DFT results

cubic MnZr3O [Pm-3m], -1% uniaxial strain along [110]
functional: r²SCAN+rVV10
computed band gap: 0.0 eV

D022 NbPd3 [I4/mmm], -1.5% biaxial strain in the (110) plane, other dimensions held
functional: DFT-HSE06
remark: without LO-TO splitting
highest phonon wavenumber at q = 0 (without LO–TO splitting): 234 cm-1

tetragonal AuPdSrSi2 [I-4m2], +1.2% uniaxial strain along [110]
functional: DFT-HSE06
N(E) within ~0.2 eV of EF: 0.338 states/eV per atom

tetragonal Al2PBi [I-42d], -3% uniaxial strain along [001]
functional: PBEsol on HSE06 bands + spin-orbit coupling
μh along the stress axis at room temperature: 1023 cm²/(V s)

AlB2-type Zn2Sc
functional: RPA@r²SCAN
enthalpy of formation: -0.4 eV/atom

orthorhombic Al3GaP3As [Pmm2]
functional: DFT-r2SCAN
frequency of the lowest Γ-point optical mode (negative values denote imaginary frequencies): 90.93 cm-1
direction-averaged lattice contribution to the thermal conductivity at room temperature: 46.85 W/(m·K)
direction-averaged lattice contribution to the thermal conductivity at room temperature with every element isotopically pure: 47.64 W/(m·K)

tetragonal Cu3ScLuLa [I4/mmm]
functional: DFT-PBEsol
remark: without LO-TO splitting
highest phonon wavenumber at q = 0 (without LO–TO splitting): 201 cm-1

AlN [F-43m], +3.6% shear strain between [001] and [110]
functional: DFT-PBEsol
strain energy per atom: 7.585 meV atom⁻¹
shear stress τ: 6.436 GPa

rutile NbO2
functional: DFT (LDA)
computed band gap: 0.0 eV
observed: NbO2 (I41/a): band gap = 0.88 eV

orthorhombic Hf4CN3 [Pmmm]
functional: PET-OMAD-S (machine-learned potential)
remark: without LO-TO splitting
highest phonon wavenumber at q = 0 (without LO–TO splitting): 629 cm-1

orthorhombic Hf2SiGe [Amm2]
functional: DFT-HSE06
N(E) within ~0.2 eV of EF: 0.224 states/eV per atom

rhombohedral ScAs3Se6 [R3m]
functional: DFT (LDA)
frequency of the lowest Γ-point optical mode (negative values denote imaginary frequencies): 23.89 cm-1

rhombohedral Ga3B2P5 [R3m]
functional: PET-OMat-S (machine-learned potential)
elastic stiffness c44: 56.61 GPa
Poisson's ratio from the Hill-averaged bulk and shear moduli: 0.235
calculated Vickers hardness (empirical relation): 9.598 GPa
longitudinal wave velocity of the polycrystalline aggregate: 6.979 km/s
transverse acoustic velocity vT in polycrystalline form: 4.107 km/s
Debye temperature derived from elastic moduli: 527.1 K

monoclinic LuYLa2O6 [P21/c]
functional: DFT-r2SCAN
enthalpy of formation: -3.8 eV/atom

tetragonal MgBaO2 [P4/nmm]
functional: DFT-r2SCAN
CBM effective mass: 0.52 mₑ

orthorhombic WGeSi [Cmmm]
functional: rev-vdW-DF2
computed band gap: 0.0 eV

hexagonal AlAgZr [P-6m2]
functional: DFT-r2SCAN
lattice constant a: 4.502 angstrom
unit-cell edge length c: 3.186 angstrom
mass density: 6.713 g/cm³
average distance from each atom to its closest neighbor: 2.749 angstrom
minimum first-shell distance around Ag: 2.599 angstrom
longest Ag bond length in the first coordination shell: 2.599 angstrom

triclinic AlLuCdSe3Te [P1]
functional: DFT-PBEsol
remark: without LO-TO splitting
highest phonon wavenumber at q = 0 (without LO–TO splitting): 359 cm-1

orthorhombic Ru2MoW3 [Cmmm]
functional: HISS
remark: without LO-TO splitting
highest phonon wavenumber at q = 0 (without LO–TO splitting): 274 cm-1

tetragonal Sc8Si5C [I-4]
functional: PET-OMat-S (machine-learned potential)
bulk modulus B0: 81 GPa

monoclinic Pb2CaBr5Cl [Cm]
functional: DFT-PBEsol
enthalpy of formation: -1.5 eV/atom

tetragonal AgNiTe [P4/nmm]
functional: DFT-HSE06
computed band gap: 0.0 eV

TiPt2S2Se4 [P3m1]
functional: r²SCAN+D3(BJ)
N(E) within ~0.2 eV of EF: 0.211 states/eV per atom

tetragonal AgPt2Ti [I4/mmm]
functional: DFT-r2SCAN
mass density: 14.67 g/cm³
average distance from each atom to its closest neighbor: 2.778 angstrom
lattice constant a: 4.009 angstrom
unit-cell edge length c: 7.692 angstrom
mean bond length between the Ti site and its 12 nearest neighbours: 2.797 angstrom